CdSn2O2Br2, N incorporated on the O sublattice (N_O) in a sheet, 10% N by HSE06 hybrid DFT → computed largest energy gap near the Fermi level 2.225 eV, computed occupied-unoccupied gap 0.965 eV, net magnetic moment of the simulation cell (spin only) 1 Bohr magnetons, highest spin moment of any atom 0.254 Bohr magnetons
YScO4 in Cm, No. 8 by r2SCAN-L → strong optical absorption onset E_onset at 10 μm⁻¹ 4.297 eV, optical reflectivity at a wavelength of 589 nm 13.84 %, 589 nm refractive index 2.185, k (589 nm) 0.000, 193 nm refractive index 2.519, k (193 nm) 1.115
CrNi2 in I4/mmm, (001) surface, 21.3 Å film by DFT-LDA → γ_surf 3.04 J m⁻²
Cu2Al2SeTe3 in Cm by BLYP+D3 (remark: doubtful: it includes the strain energy of another functional's geometry) → enthalpy of formation -0.44 eV/atom
Sr2AlNbO6 in Fm-3m, No. 225, In incorporated on the Sr sublattice (In_Sr), 1 in 8 by PET-OMat-S+D3(BJ) (machine-learned potential) → ΔE_sub 5.75 eV
Ce3UB3C5 in Pmm2 by r2SCAN meta-GGA → enthalpy of formation -0.43 eV/atom
(001) TiTaSn surface in I4/mmm, No. 139, 21.9 Å film by rVV10 → density of states N(E) averaged over approximately E_F ± 0.2 eV 0.646 states/eV per atom
(11-20) NiAs-type NbS surface in P6_3/mmc, No. 194, 9.8 Å film by r2SCAN meta-GGA → density of states N(E) averaged over approximately E_F ± 0.2 eV 0.759 states/eV per atom
K3BiAs6Se12 in P-3, No. 147, neutral interstitial Se (Se_i), 44-atom cell, from the pure elements by PET-OMat-S+D3(BJ) (machine-learned potential) → formation energy E_f 0.71 eV
Zn3Cd5SeTe7 in Pmm2, No. 25 by r2SCAN meta-GGA → strong optical absorption onset E_onset at 10 μm⁻¹ 2.572 eV, optical reflectivity at a wavelength of 589 nm 26.37 %, 589 nm refractive index 3.087
(100) SrCuMnGe2 surface in I-4m2, No. 119, 4.2 Å film by DFT (PBEsol) → density of states N(E) averaged over approximately E_F ± 0.2 eV 0.683 states/eV per atom, spin polarisation in the vicinity of the Fermi level -18.33 %, highest spin moment of any atom 3.554 Bohr magnetons
ScIn2AlO6 in R3, No. 146 by HSEsol → computed largest energy gap near the Fermi level 4.377 eV, computed occupied-unoccupied gap 4.377 eV
Sr2MgSb2 in Cmc21, (100) surface, 4.7 Å film by r2SCAN meta-GGA → γ_surf 0.72 J m⁻²
ordered CdS0.125Te0.875 in Amm2, No. 38, Br incorporated on the Te sublattice (Br_Te) (site 4 of 4), 1 in 14 by MS1 → computed largest energy gap near the Fermi level 0.843 eV, computed occupied-unoccupied gap 0.000 eV
Pd2Au4InSn7 in P1 by DFT (PBEsol) (remark: doubtful: the cell and its end members may not have kept one structure) → mixing enthalpy with respect to C2/m PdAu2Sn4 and C2/m PdAu2In4 3.872 meV per atom
(101) Mg4Pd5Cu surface in P4/mmm, No. 123, 12.3 Å film by HSE06 hybrid DFT → density of states N(E) averaged over approximately E_F ± 0.2 eV 0.248 states/eV per atom